First-principles data

## pristine platinum (111) surface, one impact of a neutral 6.8 eV Xe atom, snapshot at maximum force on the projectile, 30° off normal, 0 K slab, initial line of flight 1.53 and 1.72 Å from two outermost-layer Pt atoms
RPBE on r2SCAN geometries results
remark: not checked against measurements; one trajectory, not a mean
potential energy U, with U = 0 for the slab at rest and the projectile infinitely far away: 3.76 eV

## bare W(100), one impact of a neutral 8 eV He atom, incident along the normal, on a line that passes 1.08 Å from W at the top and 1.44 Å from W 1.5 Å below the top, slab at 0 K, at the moment of the greatest force on the projectile
PBEsol on r2SCAN geometries results
remark: not checked against measurements; one trajectory, not a mean
potential energy U, with U = 0 for the slab at rest and the projectile infinitely far away: 4.23 eV